Computed values

ZrCoC [P-62m, #189] by DFT-PBEsol → bulk elastic modulus 251 GPa
MgCu$_{2}$TiS$_{4}$ [I-4, #82] by DFT-PBEsol → bulk elastic modulus 81 GPa
ordered P$_{2}$Se$_{1.5}$S$_{1.5}$ [P2$_{1}$, #4] by PET-OMat-S+D3(BJ) (machine-learned potential) (remark: doubtful: it relaxed to a cell whose proportions differ from the given one's by over 8%) → bulk elastic modulus 18 GPa
YTaN$_{2}$O [Pmc2$_{1}$, #26] by DFT-HSE06 → bulk elastic modulus 184 GPa
Ru$_{2}$Ni$_{7}$PtPd$_{2}$ [I4mm, #107] by DFT-PBEsol → bulk elastic modulus 243 GPa
ordered Hg$_{0.25}$Mg$_{0.5}$Zn$_{0.25}$Te [Pmm2, #25] by PET-OMat-S (machine-learned potential) → bulk elastic modulus 36 GPa
Mg2InN [R-3m] by DFT-PBEsol → bulk elastic modulus 65 GPa
Mn9SiGe2 [P-3m1] by PET-OMat-S (machine-learned potential) → bulk elastic modulus 157 GPa
Pd$_{6}$AgZn$_{2}$ [Fmmm, #69] by PET-OMAD-S (machine-learned potential) → bulk elastic modulus 169 GPa
ordered Cd$_{0.1}$Hg$_{0.1}$Zn$_{0.8}$Se$_{0.6}$Te$_{0.4}$ [C2, #5] by Stillinger-Weber (force field) → bulk elastic modulus 66 GPa
InPS$_{3}$Se [P1, #1] by PET-OMAD-S+D3(BJ) (machine-learned potential) → bulk elastic modulus 28 GPa
Mg6In8Ga [R-3] by DFT-PBEsol → bulk elastic modulus 43 GPa
NiCu$_{2}$Al [I-4m2, #119] by MACE-MPA-0 (machine-learned potential) → bulk elastic modulus 146 GPa
GdCoPbSi$_{2}$ [Fmm2, #42] by DFT-PBEsol → bulk elastic modulus 103 GPa
Zr$_{2}$TiRe$_{8}$Al [P3m1, #156] by MACE-MPA-0 (machine-learned potential) → bulk elastic modulus 274 GPa
Sr4IrPd [C2/c] by DFT-PBEsol → bulk elastic modulus 30 GPa
Ca$_{3}$Mg$_{4}$La [P4/mmm, #123] by MACE-MPA-0 (machine-learned potential) → bulk elastic modulus 27 GPa
Ra$_{2}$TeH$_{2}$ [I4/mmm, #139] by DFT-HSE06 → bulk elastic modulus 30 GPa
Mg$_{2}$GaPN$_{4}$ [Pmn2$_{1}$, #31] by SevenNet-l3i5 (machine-learned potential) → bulk elastic modulus 149 GPa
LaGa$_{2}$Ge$_{2}$ [P-3m1, #164] by DFT-PBEsol → bulk elastic modulus 70 GPa
FeCo2Ni [P3m1] by MACE-MPA-0 (machine-learned potential) → bulk elastic modulus 176 GPa
ordered Rb$_{0.5}$Na$_{0.5}$Mg$_{0.5}$Cd$_{0.5}$Bi [Pmm2, #25] by DFT-r2SCAN → bulk elastic modulus 18 GPa
Mg$_{4}$MnPd$_{5}$ [P4/mmm, #123] by SevenNet-l3i5 (machine-learned potential) (remark: not the ground state) → bulk elastic modulus 120 GPa
Pb$_{2}$CdTe$_{3}$ [Immm, #71] by PET-MAD-S 1.6 (machine-learned potential) → bulk elastic modulus 41 GPa